DFT results

[GGA-PBEsol] Sc-Nb-Zn compound Sc₂NbZn [P4/mmm, No. 123], (110) facet, t_film = 8.7 Å: work function = 3.81 eV
[GGA-PBEsol] silver iron oxide (AgFeO₂) [C2/c, No. 15], (001) facet, t_film = 9.9 Å: work function = 4.37 eV
[r2SCAN meta-GGA] Sc-Co-Al compound Sc₂Co₃Al, film, in (101̄0) orientation,, ~9 Å thick, indexed on the ordered crystal's axes, outermost Co replaced by Ir (remark: doubtful): work function = 3.76 eV
[HISS] Fe-Rh-Co compound Fe₃RhCo₂ [P4/mmm, No. 123], (110) facet, t_film = 8.1 Å: work function = 4.72 eV
[HSE06 hybrid DFT] Y-Ni-Al compound YNi₂Al₂ [I4/mmm, No. 139], (100) facet, t_film = 7.9 Å: work function = 3.93 eV
[GGA-PBEsol] La-Pt compound LaPt [Fm3̄m, No. 225], (110) facet, t_film = 12.6 Å: work function = 3.29 eV
[optB88-vdW] zirconium copper aluminum silicide (Zr₃CuAl₃Si₂) [P6̄2m, No. 189], (101̄0) facet, t_film = 17.4 Å: work function = 3.41 eV
[r2SCAN meta-GGA] rocksalt NdP, (001) facet, t_film = 8.7 Å: work function = 3.81 eV
[r2SCAN meta-GGA] MoO₂Cl₂, N-for-O substitution (N_O) (site 2 of 2) in a sheet, x_N = 25%: work function = 7.84 eV
[v2-sregTM] MoPt2 [Immm], (110) surface, 13.5 Å film: work function = 5.24 eV
[GGA-PBEsol] Fe-Pt-Ni compound FePtNi₂ [I4/mmm, No. 139], (100) facet, t_film = 7.3 Å: work function = 4.90 eV
[HSEsol] Au4CuGa, (010) film, about 11 Å thick ({001} on the underlying tetragonal axes), with Ag for the outermost Au (remark: doubtful): work function = 4.35 eV
[GGA-PBEsol] Sc-Ti-Ir compound ScTiIr [Pnma, No. 62], (001) facet, t_film = 7.7 Å: work function = 3.31 eV
[GGA-PBEsol] CaNiSi2 [Cmcm], (001) surface, 7.8 Å film: work function = 4.12 eV
[HISS+SOC] NbSiSe [P4/nmm, No. 129], ultrathin sheet, thickness of 3 layers (remark: doubtful): work function = 4.67 eV
[r2SCAN meta-GGA] tin bismuth telluride (Sn₃BiTe₄) [R3̄m, No. 166], (101̄0) facet, t_film = 4.0 Å (remark: doubtful: the cells may differ in a second way, such as a distortion that only some of them made, so their differences needn't come from the stated change): work function = 4.95 eV
[HSE12s] ruthenium boride (RuB) [P6₃/mmc, No. 194], (101̄0) facet, t_film = 4.9 Å: work function = 5.27 eV
[HSE06 hybrid DFT] Pd5SnSe2, neutral Se vacancy in a sheet, 32-atom cell: work function = 5.23 eV
[r2SCAN meta-GGA] Ga-Al compound GaAl₅ [P3̄m1, No. 164], (101̄0) facet, t_film = 9.9 Å: work function = 4.24 eV
[GGA-PBEsol] platinum nickel silicide (Pt₆Ni₅Si) [Cmmm, No. 65], (010) facet, t_film = 11.5 Å: work function = 5.35 eV
[HSE06 hybrid DFT] CoCu3In6 [P3m1], (11-20) surface, 8.9 Å film: work function = 4.29 eV
[MS0] CaPtAl4 [Cmcm], (110) surface, 4.0 Å film: work function = 3.75 eV
[r2SCAN meta-GGA] tantalum arsenide (TaAs₂) [C2/m, No. 12], (010) facet, t_film = 5.1 Å: work function = 4.65 eV
[optB88-vdW] MgScIr2Ga2 [P-3m1], (11-20) surface, 4.3 Å film: work function = 4.02 eV